DFT results

the reaction cyclo[C(CH3)CCCHCH(O)]* + O* → cyclo[C(CH2)CCCHCH(O)]* + OH* on Ir(100) by rev-vdW-DF2 (remark: this method missed its lab check) -> Ea relative to separately adsorbed reactants 1.01 eV
reaction Cu(hfac)(cod)* + O* → Cu(cyclo[CH2CH2CHCHCH2CHCHCH])(hfac)* + OH* on Cu(111), cod: 1,5-cyclooctadiene, hfac: hexafluoroacetylacetonate by optB88-vdW//rev-vdW-DF2 (remark: the same calculation in rev-vdW-DF2 missed its lab check; a lower minimum lies just before the saddle) -> Ea relative to separately adsorbed reactants 0.64 eV
the reaction Zr(CH3)Cp2Cl* + H* → ZrCp2Cl* + CH4* on Al-terminated D023-ZrAl3(110) by r²SCAN+rVV10//rev-vdW-DF2 (remark: the same calculation in rev-vdW-DF2 missed its lab check; a lower minimum lies just before the saddle) -> Ea relative to separately adsorbed reactants 0.72 eV
step AlH(CH3)2Cl* + Cu* -> Al(CH3)2Cl* + CuH* over Al/Cu-terminated θ CuAl2(101) by r²SCAN+rVV10//rev-vdW-DF2 (remark: the same calculation in rev-vdW-DF2 missed its lab check; a bond is so stretched that an adsorbate may be little more than its pieces; the saddle has no imaginary mode on a rigid slab) -> Ea relative to separately adsorbed reactants 0.53 eV
surface reaction CH2CHCH2O(ads) + O(ads) → CH2CHCHO(ads) + OH(ads) on Ni(111) by optB88-vdW//rev-vdW-DF2 (remark: the same calculation in rev-vdW-DF2 missed its lab check) -> Ea relative to separately adsorbed reactants 1.27 eV
the reaction Hf(CH3)2* + H* → Hf(CH3)* + CH4* on Hf/N-terminated HfN(100) by RPBE//rev-vdW-DF2 (remark: only an estimate, as no saddle converged) -> Ea relative to separately adsorbed reactants 1.05 eV
reaction NH3* + O* → NH2* + OH* on the Si/Ti-terminated Ti5Si3(0001) surface by optB88-vdW//rev-vdW-DF2 (remark: the same calculation in rev-vdW-DF2 missed its lab check; the program warned about an electronic state; an adsorbed atom has sunk below the surface) -> Ea relative to separately adsorbed reactants 1.94 eV
the reaction NH2* + O* → NH* + OH* on Al/Cu-terminated η2-CuAl(001) (axes b < c < a) by optB88-vdW//rev-vdW-DF2 (remark: the same calculation in rev-vdW-DF2 missed its lab check) -> Ea relative to separately adsorbed reactants 1.17 eV
the reaction TiF4* + Al* → TiF3* + AlF* on Al-terminated γ-TiAl(110) precovered with 17.5 Al per nm², 1.37 nm² cell by r²SCAN+rVV10//rev-vdW-DF2 (remark: the same calculation in rev-vdW-DF2 missed its lab check on clean surfaces' barriers; the barrier may be too low, as DFT didn't follow the whole path; the slab's lower magnetic state isn't used) -> Ea relative to separately adsorbed reactants 1.03 eV
reaction of adsorbed H2 with adsorbed Br to give adsorbed HBr and adsorbed H on Mo(321) pre-covered with 7.2 Br atoms per nm², 1.11 nm² cell by r²SCAN+rVV10//rev-vdW-DF2 (remark: the same calculation in rev-vdW-DF2 missed its lab check on clean surfaces' barriers; the barrier may be too high, as the path starts above the reactants' lowest state; the layer rearranges into a higher form than its reference, and a lower one may exist; only an estimate, as no saddle converged) -> Ea relative to separately adsorbed reactants 2.80 eV, reverse Ea relative to isolated adsorbed products 1.95 eV
reaction Ru(Me-amd)2(CO)2* + H* → Ru(Me-amd)(CO)2* + HMe-amd* on Al/Ru-terminated RuAl(110), HMe-amd: N,N'-dimethylacetamidine, Me-amd: N,N'-dimethylacetamidinate by optB88-vdW//rev-vdW-DF2 (remark: the same calculation in rev-vdW-DF2 missed its lab check; only an estimate, as no saddle converged) -> Ea relative to separately adsorbed reactants 1.04 eV
reaction Ni(tmeda)Cl* + AlH(CH3)2Cl* → NiH(tmeda)Cl* + Al(CH3)2Cl* on Al-terminated Ni2Al3(10-11), tmeda: tetramethylethylenediamine by r²SCAN+rVV10//rev-vdW-DF2 (remark: the same calculation in rev-vdW-DF2 missed its lab check; the barrier may be far too high, as the path may not begin at the reactant's lowest pose) -> Ea relative to separately adsorbed reactants 0.94 eV
the reaction H2O* + F* → HF* + OH* on Ru(0001) precovered with 11.8 F per nm², 1.02 nm² cell by r²SCAN+rVV10//rev-vdW-DF2 (remark: the same calculation in rev-vdW-DF2 missed its lab check on clean surfaces' barriers) -> Ea relative to separately adsorbed reactants 0.84 eV
NbCl5* + Si* → NbCl4* + SiCl* step on Si-terminated NbSi2(10-12) bearing a Si precoverage of 13.7 atoms per nm², 1.53 nm² cell by rev-vdW-DF2 (remark: this method missed its lab check on clean surfaces' barriers; a ligand has nearly left the adsorbed molecule; the surface itself rearranges; the layer has a lower arrangement that the search missed) -> Ea relative to separately adsorbed reactants 0.69 eV
reaction Rh(EtCp)(chd)* + O* → Rh(cyclo[CH2CHCHCHCHCH])(EtCp)* + OH* on Rh(111) precovered with 7.6 O per nm², 1.57 nm² cell, chd: 1,3-cyclohexadiene by rev-vdW-DF2 (remark: this method missed its lab check on clean surfaces' barriers; the layer rearranges into a lower form than its reference; includes a transfer of charge that depends on the cell, and is probably overstated; the layer has a lower arrangement that the search missed; the search may have missed a lower arrangement of the layer) -> Ea relative to separately adsorbed reactants 0.63 eV
Ti(CH3)Cl3* + H* → Ti(CH3)Cl2* + HCl* reaction on the (131) facet of C54-phase TiSi2 (Si/Ti-terminated, a < b < c) by optB88-vdW//rev-vdW-DF2 (remark: the same calculation in rev-vdW-DF2 missed its lab check; the path's real top is probably higher; probably too high; only an estimate, as no saddle converged; a reactant or product has no intact minimum) -> Ea relative to separately adsorbed reactants 2.27 eV
bimolecular surface step Co(tmeda)Cl2* + Si* → Co(tmeda)Cl* + SiCl* on Co(0001), tmeda: tetramethylethylenediamine by RPBE//rev-vdW-DF2 (remark: a bond is so stretched that an adsorbate may be little more than its pieces; close to its periodic image, so may depend on the cell's size; only an estimate, as no saddle converged; further bonds break past the saddle) -> Ea relative to separately adsorbed reactants 0.47 eV
the reaction SiH4* + Cl* → SiH3* + HCl* on Ni-terminated δ-Ni2Si(100) (axes b < a < c) precovered with 5.7 Cl per nm², 1.05 nm² cell by r²SCAN+rVV10//rev-vdW-DF2 (remark: the same calculation in rev-vdW-DF2 missed its lab check on clean surfaces' barriers; the barrier may be too high, as the path starts above the reactants' lowest state) -> Ea relative to separately adsorbed reactants 1.84 eV, transition-state destabilization relative to the clean surface, both energies referenced to the gas (positive = less stable) 1.22 eV
the reaction SiH4* + I* → SiH3* + HI* on Si-terminated Mo3Si(110) precovered with 5.9 I per nm², 1.35 nm² cell by r²SCAN+rVV10//rev-vdW-DF2 (remark: the same calculation in rev-vdW-DF2 missed its lab check on clean surfaces' barriers) -> Ea relative to separately adsorbed reactants 1.15 eV
the reaction MoO(OH)Br2* + H* → MoOBr2* + H2O* on Mo/Si-terminated tetragonal MoSi2(110) by optB88-vdW//rev-vdW-DF2 (remark: the same calculation in rev-vdW-DF2 missed its lab check; the saddle is only one stage's, and another may be higher; DFT didn't follow the whole path) -> Ea relative to separately adsorbed reactants 1.91 eV
reaction H2* + Cl* → HCl* + H* on Al-terminated Al3Ta(110) precovered with 8.6 Cl per nm², 1.4 nm² cell by optB88-vdW//rev-vdW-DF2 (remark: the same calculation in rev-vdW-DF2 missed its lab check on clean surfaces' barriers; the surface itself rearranges; an adsorbed state may be short-lived; the layer has a lower arrangement that the search missed; may include a further rebuilding of the surface) -> Ea relative to separately adsorbed reactants 1.85 eV
reaction ScBr3* + Al* → ScBr2* + AlBr* on Al/Sc-terminated Al3Sc(111) precovered with 16.4 Al per nm², 1.16 nm² cell by rev-vdW-DF2 (remark: this method missed its lab check on clean surfaces' barriers; the surface itself rearranges; the layer rearranges into a lower form than its reference; an adsorbed state may be short-lived) -> Ea relative to separately adsorbed reactants 0.59 eV
the reaction RuCl4* + H* → RuCl3* + HCl* on Ru/Si-terminated CsCl-type RuSi(110) precovered with 12.3 H per nm², 0.97 nm² cell by r²SCAN+rVV10//rev-vdW-DF2 (remark: the same calculation in rev-vdW-DF2 missed its lab check on clean surfaces' barriers; the surface itself rearranges; the layer rearranges into a higher form than its reference, and a lower one may exist) -> Ea relative to separately adsorbed reactants 0.64 eV
surface reaction SiCH3* + H* → CH4* + Si* on the Si-terminated Mo5Si3(110) surface by r²SCAN+rVV10//rev-vdW-DF2 (remark: the same calculation in rev-vdW-DF2 missed its lab check; a lower path, on which other bonds change too, may exist) -> Ea relative to separately adsorbed reactants 2.88 eV